monoclinic Sr<sub>2</sub>BiMgO<sub>6</sub> (space group P2<sub>1</sub>/c)
functional: HSE06
sizes of the largest moments within atomic spheres (O): 0.25 μB

tetragonal Sr<sub>2</sub>CoO<sub>2</sub>Br<sub>2</sub> (space group I4/mmm)
functional: HSE06
sizes of the largest moments within atomic spheres (Co): 2.52 μB

CaY(BO3)2 (space group R-3)
functional: HSE06
sizes of the largest moments within atomic spheres (O): 0.12 μB

Ag3UBr2Cl6 (space group C2/m)
functional: HSE06
sizes of the largest moments within atomic spheres (U): 1.08 μB

rhombohedral Ni<sub>3</sub>Fe<sub>2</sub>V(PO<sub>4</sub>)<sub>6</sub> (space group R3)
functional: HSE06
sizes of the largest moments within atomic spheres (Fe): 4.14 μB
sizes of the largest moments within atomic spheres (Ni): 1.72 μB

monoclinic KCu(HSeO<sub>3</sub>)<sub>2</sub>Br (space group P2/c)
functional: HSE06
sizes of the largest moments within atomic spheres (Cu): 0.76 μB

monoclinic KBa<sub>4</sub>Cl<sub>10</sub> (space group C2/m)
functional: HSE06
sizes of the largest moments within atomic spheres (Cl): 0.41 μB

monoclinic CdMn<sub>5</sub>Br<sub>12</sub> (space group C2/m)
functional: HSE06
sizes of the largest moments within atomic spheres (Mn): 4.57 μB